First-principles data

Crystal; Space group; Method; Remark; net magnetization [μ_B/atom]
disilyl telluride; P-1; r²SCAN+rVV10; -; 0.00
Fe3Na5O8; P2/m; r²SCAN+U; the magnetic order is undecided; 0.00
TlCdF3; R3m; r2SCAN; -; 0.00
InNaK2F6; Fm-3m; PBE; -; 0.00
Cu2PbNaF7; Cc; r2SCAN; -; 0.00
Li3MnIrO5; C2/m; r2SCAN; -; 0.00
RhMnH3; R-3c; r2SCAN; -; 0.00
thorium oxydifluoride; P6_3/m; r2SCAN; -; 0.00
TiGe2O6; C2; PBE; -; 0.00
ReScF7; I4mm; r²SCAN+rVV10; -; 0.00
Mn2TcP2; P4_2/nmc; r2SCAN; -; 1.07
TiBaSe2S; Cmc2_1; r²SCAN+rVV10; -; 0.00